The (100) surface of RbAuSeS2 (C2/c) (12.1 Å film) was studied in r2SCAN, where its specific surface energy equals 0.18 J/m2.
Within r²SCAN+SOC, the (100) surface of PdAg4Sn (C2/m) (8.6 Å film) (remark: doubtful: it includes the strain energy of another functional's geometry) is found to have a specific surface energy of 0.91 J/m2.
Within PBEsol, GaNi2Ti(110) (P4/mmm, #123) (4.3 Å slab) is found to have a specific surface energy of 1.43 J/m2.
Within r2SCAN, Zn2HgCdTe4(010) (Cm, #8) (6.6 Å slab) is found to have a specific surface energy of 0.22 J/m2.
Zr8NO2(10-10) (P-3m1, #164) (11.7 Å slab) was studied in SevenNet-0 (machine-learned potential), where its specific surface energy equals 1.17 J/m2.
Hg2CdTe3(100) (I-4m2, #119) (9.2 Å slab) was studied in Stillinger-Weber (force field), where its specific surface energy equals 0.48 J/m2.
Within r2SCAN, the (010) surface of CoAu5In4 (Cm) (6.6 Å film) (remark: doubtful) is found to have a specific surface energy of 0.73 J/m2.
NiCo2Rb2S4(110) (Fmmm, #69) (4.9 Å slab) was studied in r2SCAN, where its specific surface energy equals 0.68 J/m2.